First-principles data

AgAuCa6Sn4 in #139 was studied in DFT-r2SCAN, where its average DOS within approximately ±0.4 eV of the Fermi level equals 0.435 states/eV per atom. Ge2Ni4Pd3PtSi2 in #107 was studied in r²SCAN+rVV10, where its average DOS within approximately ±0.4 eV of the Fermi level equals 0.184 states/eV per atom and its mixing enthalpy with respect to P4mm Pt2Ni2GeSi and P4mm Pd2Ni2GeSi equals -2.097 meV/atom. Pd2Ge in P4/nmm was studied in HISS, where its average DOS within approximately ±0.4 eV of the Fermi level equals 0.144 states/eV per atom. Nb10ReNi in I4/mmm was studied in DFT (LDA), where its average DOS within approximately ±0.4 eV of the Fermi level equals 0.917 states/eV per atom. YCo2P2 in Fmmm was studied in DFT-PBEsol, where its average DOS within approximately ±0.4 eV of the Fermi level equals 0.563 states/eV per atom, its spin polarisation in the vicinity of the Fermi level equals -0.98 % and its max. atomic spin moment ms equals 0.596 μ_B. Within HISS, IrO2 in P42/mnm is found to have an average DOS within approximately ±0.4 eV of the Fermi level of 0.386 states/eV per atom. Cu2PdY in #225 was studied in SCAN+rVV10, where its average DOS within approximately ±0.4 eV of the Fermi level equals 0.503 states/eV per atom. Within DFT-PBEsol, YNb2Ru3 in P4/mmm is found to have an average DOS within approximately ±0.4 eV of the Fermi level of 0.869 states/eV per atom. Pt4Pd6LiAu in I4/mmm was studied in DFT (LDA), where its average DOS within approximately ±0.4 eV of the Fermi level equals 1.322 states/eV per atom. Mg3Y6Cu2Ni in Cmmm (+1% biaxial strain in the (010) plane, other dimensions held) was studied in optB88-vdW, where its average DOS within approximately ±0.4 eV of the Fermi level equals 0.864 states/eV per atom. Au2In5Sn3 in #1 was studied in TASK (remark: doubtful), where its average DOS within approximately ±0.4 eV of the Fermi level equals 0.357 states/eV per atom. Within DFT-r2SCAN, Zr2Au in C2/m is found to have an average DOS within approximately ±0.4 eV of the Fermi level of 0.613 states/eV per atom. NiO4Pd3 in #69 was studied in DFT (LDA), where its average DOS within approximately ±0.4 eV of the Fermi level equals 0.401 states/eV per atom. Within DFT-r2SCAN, C2La4SiSnY2 in #139 is found to have an average DOS within approximately ±0.4 eV of the Fermi level of 0.498 states/eV per atom and a maximum zone-centre phonon frequency ω_max of the modelled cell of 446.4 1/cm. Cr2GaInO8 in #44 was studied in r²SCAN+rVV10, where its average DOS within approximately ±0.4 eV of the Fermi level equals 0.297 states/eV per atom, its spin polarisation in the vicinity of the Fermi level equals 99.82 % and its max. atomic spin moment ms equals 1.384 μ_B. Co4DyTi4Y in #65 was studied in DFT-r2SCAN, where its average DOS within approximately ±0.4 eV of the Fermi level equals 0.946 states/eV per atom, its spin polarisation in the vicinity of the Fermi level equals 13.74 % and its max. atomic spin moment ms equals 1.444 μ_B. AuCr3Ir2Zr6 in #65 was studied in DFT-r2SCAN, where its average DOS within approximately ±0.4 eV of the Fermi level equals 0.693 states/eV per atom, its spin polarisation in the vicinity of the Fermi level equals -38.63 % and its max. atomic spin moment ms equals 2.698 μ_B. Pd8STe in #81 was studied in DFT-r2SCAN, where its average DOS within approximately ±0.4 eV of the Fermi level equals 0.508 states/eV per atom, its maximum zone-centre phonon frequency ω_max of the modelled cell equals 267.6 1/cm and its mixing enthalpy with respect to P-421c Pd4S and P-421c Pd4Te equals 2.637 meV/atom. Cu2Pd3Pt3 in #71 was studied in DFT-HSE06, where its average DOS within approximately ±0.4 eV of the Fermi level equals 0.758 states/eV per atom, its Hill-averaged shear modulus GH equals 66.27 GPa, its isotropic Young's modulus in the Voigt–Reuss–Hill (VRH) scheme equals 178.9 GPa, its maximum zone-centre phonon frequency ω_max of the modelled cell equals 228.0 1/cm, its mixing enthalpy with respect to P4/mmm Pt3Cu and P4/mmm Pd3Cu equals -13.29 meV/atom and its Poisson's ratio from the Hill-averaged bulk and shear moduli equals 0.350. Al2MnTi in #123 was studied in optB88-vdW, where its average DOS within approximately ±0.4 eV of the Fermi level equals 0.752 states/eV per atom, its spin polarisation in the vicinity of the Fermi level equals -19.83 % and its max. atomic spin moment ms equals 2.196 μ_B. Within HISS, Mo3PtS7Te in P3m1 is found to have an average DOS within approximately ±0.4 eV of the Fermi level of 0.155 states/eV per atom. Ca2GaPt2 in #12 was studied in DFT (LDA), where its average DOS within approximately ±0.4 eV of the Fermi level equals 0.428 states/eV per atom. SbTeY2 in #12 was studied in LAK, where its average DOS within approximately ±0.4 eV of the Fermi level equals 0.391 states/eV per atom. Mo3ReSe8 in #187 was studied in r²SCAN+D3(BJ), where its average DOS within approximately ±0.4 eV of the Fermi level equals 0.304 states/eV per atom.